First-principles data

- orthorhombic SrCaLaCu2ZnSi3 [Ama2], temperature: 1200: PET-MAD difference between the highest and lowest coefficients of linear thermal expansion along the lattice axes over 300–1200 K, from molecular dynamics with a universal machine-learning interatomic potential 1.6 ppm/K
- orthorhombic Ca3Ag2Ga9 [Immm], temperature: 1200: PET-MAD difference between the highest and lowest coefficients of linear thermal expansion along the lattice axes over 300–1200 K, from molecular dynamics with a universal machine-learning interatomic potential 12.4 ppm/K
- cubic PtSnGe [F-43m], temperature: 1200: PET-MAD difference between the highest and lowest coefficients of linear thermal expansion along the lattice axes over 300–1200 K, from molecular dynamics with a universal machine-learning interatomic potential 0.0 ppm/K